Simulation summary

| compound | space group | case | functional | remark | result |
|---|---|---|---|---|---|
| monoclinic HfO2 | P21/c | La on Hf's site next to W on Hf's site, charge +2, spin 1/2, about C1 symmetry, nucleus: Hf with 7 O at 2.01 to 2.24 Å, 2.22 Å from the atom with the most spin | r2SCAN on HSE06 geometries | the isotropic part lacks core polarization | isotropic ¹⁷⁷Hf hyperfine coupling a -8.77 MHz; axial ¹⁷⁷Hf hyperfine coupling b (A∥ = a + 2b) -0.45 MHz |
| beta-Si$_3$N$_4$ | P6$_3$/m | interstitial Ir atom, charge -2, spin 1/2, about C3h symmetry, nucleus: Si with 4 N at 1.72 to 1.74 Å, 6.05 Å from the atom with the most spin, mean of 6 alike | PBEsol on HSE06 geometries | this charge is never the stable one; the isotropic part lacks core polarization | isotropic ²⁹Si hyperfine coupling a -1.57 MHz; axial ²⁹Si hyperfine coupling b (A∥ = a + 2b) -0.05 MHz |
| otherwise adsorbate-free GaN(10$\bar{1}$0) surface | - | reaction GeH4(g) + NH2* → NH(GeH3)* + H2(g) (exchange with a surface group; the two bonds swap partners) at a surface Ga atom, a neighbouring N bears H, 1.32 nm² cell | r2SCAN+rVV10 | - | length of the new Ge-N bond in the product 1.80 Å |
| the first intermediate in the aqueous cleavage of the Si-N bond of Si(NH2)2(OH)-NHSiH3 (a cluster model of silicon nitride) by HF | - | 1 further explicit water, etchant at 1 mol/L, associative path; at this point: adduct | ωB97M-V/SMD//B3LYP-D4 | - | Si-N Wiberg bond order (bond to the leaving group) 0.75; intrinsic atomic orbital charge on the central Si 1.82 e; intrinsic atomic orbital charge on the leaving N -1.19 e; Si-F Wiberg bond order (new bond) 0.48 |
| initially bare tetragonal SrTiO3(001), SrO-ended, after replacing 9.9 O per nm² by 2 F each | - | reaction O(surface) + 2 HF(g) → 2 F(surface) + H2O(g), 1.21 nm² cell | rev-vdW-DF2//r2SCAN+rVV10 | not checked against measurements; a rebuilt layer, which a real surface needn't reach | mean reaction energy (from zero up to this coverage) -2.17 eV; mean reaction energy (from 7.4 per nm² up to this coverage) -1.80 eV |
| InMe3 adsorbed on α-quartz SiO2(0001) with 9.7 F per nm² | - | coverage 0.70 per nm², intact | r2SCAN+rVV10 | not checked against measurements | adsorption energy (negative if bound) -0.48 eV |
| amorphous In-Ga-Zn oxide (In:Ga:Zn = 1:1:2) | - | O atom (bonded to 2 In and 2 Zn; 3.06 Å from the defect) at interstitial H (charge -1; as H on metal; nearest metals Zn at 1.7 Å, Zn at 1.8 Å, Zn at 2.8 Å, Zn at 3.0 Å and In at 3.0 Å) | r2SCAN meta-GGA | such values missed their lab check; a learned potential made the glass; usually not the lowest form at this charge | quadrupole coupling C_Q of ¹⁷O -2.24 MHz; field-gradient asymmetry η 0.87 |
| amorphous In-Ga-Zn oxide (In:Ga:Zn = 1:4:1) | - | O atom (bonded to 3 Ga at 1.90 to 1.95 Å), defect-free, quenched sample 7 | r2SCAN with semicore states | such values missed their lab check; a learned potential made the glass | quadrupole coupling C_Q of ¹⁷O 6.09 MHz |
| aqueous ligand substitution [TeO(OH)$_2$(H$_2$O)$_2$] + H$_4$SiO$_4$ → [Te(H$_3$SiO$_4$)(OH)$_3$(H$_2$O)] + H$_2$O | - | ligand, in any protonation state: silicate | PBE0-D3(BJ)/SMD//B3LYP-D4 with 12 explicit outer waters | not checked against measurements, and ωB97M-V/SMD's mean absolute error on binding constants is 2.5 log units | log10 of the equilibrium constant at 25 °C -1.9 |
| amorphous indium gallium zinc oxide with an atomic ratio of In:Ga:Zn = 3:1:1 | - | Ga atom (with a share of the trapped electrons; neighbours O at 1.89, 1.91 and 1.95 Å; nearest metal In at 2.66 Å; 1.62 Å from the defect) at an O vacancy holding one H (charge -1; as H on metal; the missing O was bonded to 3 In and 1 Ga; nearest metals Ga at 1.6 Å, In at 1.8 Å, In at 2.3 Å, In at 2.7 Å and In at 3.4 Å) | LAK on r2SCAN geometries | such values missed their lab check; a learned potential made the glass; metals trap two of the electrons, and in HSE06 such forms are almost never as stable as charge +1 | quadrupole coupling C_Q of ⁷¹Ga -21.6 MHz; field-gradient asymmetry η 0.80 |
| vacuum-separated ZrO$_2$ (111) slab containing 6 cation planes and constructed from the non-centrosymmetric orthorhombic structure (space group Pca2_1) | - | polar axis c, with 1 × (OH⁻ added on the positive face and H⁺ added on the negative face), doped with 2 Y for Zr and 1 O vacancy per 46 Å² cell, dopants in the outermost cation layer at the polarization's positive face | r2SCAN+rVV10 | not checked against measurements; includes a lasting rearrangement of the host; sensitive to the arrangement of H; the k-mesh can miss a band edge | ionisation energy (polarization's positive face) 5.95 eV; ionisation energy (polarization's negative face) 6.31 eV; electron affinity (polarization's positive face) 1.66 eV; electron affinity (polarization's negative face) 2.02 eV; computed band gap (counting any surface states) 4.3 eV |
| a 4-atom Nb cluster on bare β-Mo2N(001) | - | lowest form found, unreacted with the surface | r2SCAN+rVV10 | this method missed its lab check; rests on an intact structure that is metastable against reacting with the surface; the slab's magnetism may be an artefact | energy to detach one atom as an isolated adatom 1.74 eV; energy to split into adsorbed clusters of 2 and 2 atoms 1.96 eV |
| c-BAs | - | B vacancy complexed with a C atom occupying an As lattice site, charge -1, C3v symmetry, local vibrational mode: the 2nd highest of 5, mostly of atoms other than the defect's C, 2-fold degenerate, in a phonon gap | r2SCAN meta-GGA | the ground state's spin is unsure; another spin is lower in r2SCAN | share of the mode's kinetic energy (on a B 1.63 Å from the defect's C, the highest in share of 3 such) 0.28; share of the mode's kinetic energy (on a B 1.63 Å from the defect's C, the 2nd highest in share of 3 such) 0.27; share of the mode's kinetic energy (on a B 1.63 Å from the defect's C, the 3rd highest in share of 3 such) 0.27 |
| m-ZrO$_2$ | - | Pd atom occupying a Zr lattice site, charge +1, spin 1/2, about C1 symmetry, nucleus: O with 1 Pd at 2.00 Å and 2 Zr at 2.36 to 2.39 Å, with the most spin | r2SCAN on HSE06 geometries | a lower, rearranged state exists; in a test radical the isotropic part was over 25% off the all-electron value | isotropic ¹⁷O hyperfine coupling a -96.0 MHz; axial ¹⁷O hyperfine coupling b (A∥ = a + 2b) -113 MHz |
| encounter complex in the gas-phase protolytic reaction of Ir(NH$_2$)F$_5$ with NH$_3$ yielding Ir(NH$_2$)$_2$F$_4$ and HF | - | quartet | PW6B95-D3(BJ)//ωB97X-D3(BJ) | not checked against measurements; strong spin-orbit coupling is left out | enthalpy at 298 K relative to the separated reactants -41.9 kJ/mol |
| amorphous indium gallium zinc oxide with an atomic ratio of In:Ga:Zn = 5:1:6 | - | O atom (bonded to 2 In and 1 Ga; 3.07 Å from the defect) at an O vacancy (charge 0; the missing O was bonded to 2 In and 2 Zn; nearest metals In at 1.8 Å, In at 1.9 Å, Zn at 2.0 Å, Zn at 2.6 Å and Ga at 3.7 Å) | r2SCAN meta-GGA | such values missed their lab check; a learned potential made the glass | quadrupole coupling C_Q of ¹⁷O 4.62 MHz; field-gradient asymmetry η 0.44 |
| the reaction SiCl4* → SiCl3* + Cl* on Si-terminated Mo3Si(110) precovered with 8.9 C per nm² | - | 1.35 nm² cell | rev-vdW-DF2 | this method missed its lab check on clean surfaces' barriers; the surface itself rearranges; may include a further rebuilding of the surface; a lower path may have been missed | activation barrier from the adsorbed reactant 0.51 eV; energy of the transition state relative to the gas-phase reactant 0.07 eV |
| AlP (F-43m) with 6.25% of the Al atoms replaced by Cd (1.5×10²¹ cm⁻³) | - | periodic array of neutral dopants, at the undoped r2SCAN lattice, no spin-orbit coupling | LAK on r2SCAN geometries | the same calculation in HSE06 missed its lab check | computed change in the band gap (undoped host with as many holes in jellium) 0.050 eV; optical effective mass (undoped host with as many holes in jellium) 0.698 m_e; unscreened plasma energy (undoped host with as many holes in jellium) 1.73 eV |
| amorphous indium gallium zinc oxide with an atomic ratio of In:Ga:Zn = 4:1:1 | - | O atom (of those within 4 Å) whose 1s level changes most at an O vacancy (charge +2) | LAK ΔSCF on r2SCAN geometries | not checked against measurements; a learned potential made the glass; without the cell's charged background, about 0.2 eV higher per unit of positive charge; some sites include a lasting rearrangement of the glass | core-level O 1s binding-energy shift (relative to its element's mean in the defect-free film, mean over 31 sites) 0.37 eV; core-level O 1s binding-energy shift (relative to its element's mean in the defect-free film, lowest of 31 sites) -0.76 eV; core-level O 1s binding-energy shift (relative to its element's mean in the defect-free film, highest of 31 sites) 1.09 eV; core-level O 1s binding-energy shift (relative to its element's mean in the defect-free film, mean over the 5 sites where it's bonded to 2 In and 1 Ga) 0.52 eV; core-level O 1s binding-energy shift (relative to its element's mean in the defect-free film, mean over the 4 sites where it's bonded to 2 In, 1 Ga and 1 Zn) 0.71 eV; core-level O 1s binding-energy shift (relative to its element's mean in the defect-free film, mean over the 5 sites where it's bonded to 3 In) 0.09 eV |
| reaction Al(CH3)3* → Al(CH3)2* + CH3* on Al-terminated RuAl(100) precovered with 3.1 (Cp) per nm² | - | 1.61 nm² cell | optB88-vdW//rev-vdW-DF2 | the same calculation in rev-vdW-DF2 missed its lab check on clean surfaces' barriers; the barrier may be far too high, as the path may not begin at the reactant's lowest pose | activation barrier from the adsorbed reactant 1.66 eV; energy of the transition state relative to the gas-phase reactant 0.85 eV |
| amorphous In$_2$O$_3$ | - | O atom (bonded to 4 In at 2.13 to 2.28 Å) (the higher in coupling of 2 such), defect-free, quenched sample 7 | LAK on r2SCAN geometries | such values missed their lab check; a learned potential made the glass | quadrupole coupling C_Q of ¹⁷O 1.29 MHz |
| aqueous Ta-O scission with OH⁻ as the etching species (TaO(OH)$_2$-OTaO(OH)$_2$ cluster for Ta$_2$O$_5$) | - | 2 further explicit waters, etchant at 1 mol/L, hydrolysis | ωB97M-V/SMD//B3LYP-D4 | this method missed its lab check; the change with temperature is unreliable; rough, as its top isn't a saddle; the metal has fewer neighbors than in many solids, so may react far more easily than its film; the metal may hold too few waters; ωB97M-V's barriers on metals are below measured ones; forms with a further bridge, which can be much lower, were left out | Gibbs energy barrier at 80 °C (largest rise from the reactants or any minimum reached first) 50.2 kJ/mol; log10 of the Eyring rate per bond in s⁻¹ (80 °C, 1 mol/L of etchant) 5.4 |
| orthorhombic ordered Mg$_{0.5}$Zn$_{0.5}$O | Pmc2$_1$ | interstitial Ar atom, an ordered alloy, in the growth that favours it most, with chemical potentials relative to the elements of 0 eV for Ar | r2SCAN with HSE06 band edges | a lower state may be missing; the guest may have taken a host atom's site; an unsure finite-size correction; not checked against measurements | formation energy with Fermi level at valence band top (charge +2) 2.63 eV |
| bare Rh(111) surface | - | Cl atom (bonded to W) of intact adsorbed WOCl4, coverage 1.01 per nm² | r2SCAN ΔSCF on r2SCAN+rVV10 geometries | not checked against measurements; partly dissociated, with a bond stretched by over 18%; at best metastable, as a reacted form is lower; a charge-transfer final state, so the main line may lie higher | core-level Cl 2p3/2 binding-energy shift (relative to Cl bonded to W in gaseous WOCl4, after adding the adsorbate-free surface's work function) -2.88 eV; final-state (screening) part of the Cl 2p3/2 shift (relative to Cl bonded to W in gaseous WOCl4, after adding the adsorbate-free surface's work function) -2.01 eV |